Computed values

ruthenium aluminide (RuAl) [#221], Pt randomly substituted for Ru, mean over directions with stationary atoms, defect-to-lattice-site ratio 2.8:100, or 6% of the ruthenium positions / LDA + Kubo-Greenwood on PBEsol geometries / residual resistivity: 4.1 μΩ cm / residual resistivity per defect concentration: 1.4 μΩ cm per % of sites